We ran r2SCAN+rVV10 on the reaction NH3(g) → NH2* + H* (dissociative adsorption; NH2 goes to the Ga atom and H to the Sb atom) at two bonded surface atoms (bare Ga and bare Sb) on bare GaSb(110) (A = 1.58 nm² per surface cell) and found that its R(N-Ga) in the transition-state geometry, new bond is 1.90 angstrom, its R(H-Sb) in the transition-state geometry, new bond is 1.89 angstrom, its d(N–H) at the TS (bond cleaved) is 1.59 angstrom and its lower bound on the TS imaginary frequency is 906 cm^-1.